Computed values

At the r²SCAN+rVV10 level, BaGdTe2I (Pnma) shows a magnetic moment per atom of 0.00 μ_B/atom.